Task: estimate the PW91 result for Ca2TiSiO6 [P4/mmm] (-2.25% uniaxial strain along [001], other dimensions held).
Answer: theoretical smallest direct gap 2.394 eV